Simulation summary

Q: What does r2SCAN meta-GGA give for lutetium aluminum carbide (LuAlC) (Cmcm)?
A: The ρ is 7.16 g cm⁻³, the formation energy with respect to competing phases is 327 meV per atom, the atomization energy per atom is 5.41 eV atom⁻¹ and the DOS at E$_{F}$ is 0.45 per eV per atom.

Q: What does r²SCAN+rVV10 give for In$_{3}$Ta$_{3}$O$_{6}$(BO$_{3}$)$_{2}$ (P31m)?
A: The ρ is 6.87 g cm⁻³ and the atomization energy per atom is 6.45 eV atom⁻¹.

Q: What does r2SCAN meta-GGA give for hexagonal Li₅AuN₂ (P6/mmm)?
A: The ρ is 4.75 g cm⁻³, the formation energy with respect to competing phases is 41 meV per atom and the atomization energy per atom is 3.02 eV atom⁻¹.

Task: estimate the r2SCAN meta-GGA result for Na2CuNbS4 (P-42m).
Answer: ρ 2.10 g cm⁻³ and atomization energy per atom 4.12 eV atom⁻¹

Q: What does DFT (PBEsol) give for BaSr2Cu6Al3 (P-3m1)?
A: The ρ is 5.06 g cm⁻³ and the DOS at E$_{F}$ is 0.48 per eV per atom.

Q: What does DFT (PBE) give for the Y-Rh-Bi compound YRhBi (F$\bar{4}$3m)?
A: The ρ is 8.96 g cm⁻³, the formation energy with respect to competing phases is -48 meV per atom, the atomization energy per atom is 4.90 eV atom⁻¹ and the DOS at E$_{F}$ is 1.03 per eV per atom.

Q: What does r2SCAN meta-GGA give for magnesium platinum silicide (MgPtSi) (Pnma)?
A: The ρ is 8.58 g cm⁻³, the formation energy with respect to competing phases is 5 meV per atom, the atomization energy per atom is 4.79 eV atom⁻¹ and the DOS at E$_{F}$ is 0.28 per eV per atom.

Task: estimate the r2SCAN meta-GGA result for scandium rhodium hydride (Sc$_{2}$Rh$_{2}$H) (P4/mmm).
Answer: ρ 7.07 g cm⁻³, atomization energy per atom 5.13 eV atom⁻¹ and DOS at E$_{F}$ 0.273 per eV per atom